DFT results

[PET-MAD-S 1.6 (machine-learned potential)] In₅Al₃Sb₈ (R3m): c44 = 20.07 GPa, ν_H = 0.286, Vickers hardness (empirical model) = 3.446 GPa, longitudinal acoustic velocity (polycrystalline average) = 3.849 km/s, aggregate shear-wave velocity V_S = 2.106 km/s, θ_D^el = 218.3 K
[WC] NaMgSb (F4̄3m): c44 = 20.89 GPa, ν_H = 0.245, longitudinal acoustic velocity (polycrystalline average) = 4.323 km/s, aggregate shear-wave velocity V_S = 2.512 km/s, θ_D^el = 273.9 K
[DFT (PBEsol)] SrCd₃C₄N₈ (R3̄m): c44 = 9.89 GPa, highest Gamma-point phonon wavenumber of the calculated cell = 2056 cm^-1, ΔH_mix relative to CdCN₂ (R3̄m) and SrCN₂ (R3̄m) = 12.98 meV per atom, ν_H = 0.386, longitudinal acoustic velocity (polycrystalline average) = 5.130 km/s, aggregate shear-wave velocity V_S = 2.207 km/s
[DFT (PBEsol)] HfPdAgCd (F4̄3m): c44 = 69.90 GPa, ν_H = 0.385
[HSEsol] KIBr₂ (R3̄m): c44 = 6.43 GPa
[rVV10] W₂HfMoS₈ (P3m1): c44 = 10.00 GPa, ν_H = 0.272
[GFN1-xTB (tight binding)] Ga₅AlP₄As₂ (P3m1): c44 = 30.24 GPa, ν_H = 0.276, Vickers hardness (empirical model) = 4.588 GPa, longitudinal acoustic velocity (polycrystalline average) = 5.103 km/s, aggregate shear-wave velocity V_S = 2.841 km/s, θ_D^el = 327.1 K
[PET-OMAD-S (machine-learned potential)] Ir₃Si (I4/mcm): c44 = 103.0 GPa, ν_H = 0.312, longitudinal acoustic velocity (polycrystalline average) = 5.099 km/s, aggregate shear-wave velocity V_S = 2.667 km/s, θ_D^el = 372.2 K
[PET-OMat-S (machine-learned potential)] Hg₆S₂Se₃Te (P3m1): c44 = 12.34 GPa, ν_H = 0.343, longitudinal acoustic velocity (polycrystalline average) = 2.841 km/s, aggregate shear-wave velocity V_S = 1.387 km/s, θ_D^el = 148.5 K
[SOGGA] Li3TaS4 (P-43m): c44 = 3.46 GPa, ν_H = 0.261, longitudinal acoustic velocity (polycrystalline average) = 2.848 km/s, aggregate shear-wave velocity V_S = 1.619 km/s, θ_D^el = 178.6 K
[SevenNet-0+D3(BJ) (machine-learned potential)] CaTaNO₂ (P4mm) (remark: doubtful: it relaxed to a cell whose proportions differ from the given one's by over 8%): c44 = 39.83 GPa, ν_H = 0.329, longitudinal acoustic velocity (polycrystalline average) = 5.784 km/s, aggregate shear-wave velocity V_S = 2.919 km/s, θ_D^el = 414.2 K
[PET-OMat-S (machine-learned potential)] MgHg₃SeTe₃ (R3m): c44 = 11.30 GPa, ν_H = 0.332, longitudinal acoustic velocity (polycrystalline average) = 2.835 km/s, aggregate shear-wave velocity V_S = 1.422 km/s, θ_D^el = 145.5 K
[PET-OMAD-S (machine-learned potential)] PtPd (P-6m2): c44 = 29.41 GPa, ν_H = 0.404, longitudinal acoustic velocity (polycrystalline average) = 4.215 km/s, aggregate shear-wave velocity V_S = 1.694 km/s, θ_D^el = 232.7 K
[MACE-MPA-0 (machine-learned potential)] InGaNAs (R3m): c44 = 23.38 GPa, ν_H = 0.356, Vickers hardness (empirical model) = 3.553 GPa, longitudinal acoustic velocity (polycrystalline average) = 4.249 km/s, aggregate shear-wave velocity V_S = 2.010 km/s, θ_D^el = 250.2 K
[SevenNet-0 (machine-learned potential)] BaCuSn (P-6m2): c44 = 14.35 GPa, ν_H = 0.342, longitudinal acoustic velocity (polycrystalline average) = 3.149 km/s, aggregate shear-wave velocity V_S = 1.545 km/s, θ_D^el = 164.7 K
[GFN1-xTB (tight binding)] Sn₃Si₅ (I4̄2m): c44 = 33.50 GPa, ν_H = 0.330, Vickers hardness (empirical model) = 4.281 GPa, longitudinal acoustic velocity (polycrystalline average) = 5.259 km/s, aggregate shear-wave velocity V_S = 2.651 km/s, θ_D^el = 300.5 K